{"compound": "MgPt₅", "space_group": "Cmmm", "system": "uniaxial strain ∥ [100]: +1.5%, transverse dimensions constant", "method": "r2SCAN meta-GGA", "min. optical phonon freq. at Γ (imag. as negative) [cm^-1]": 85.00}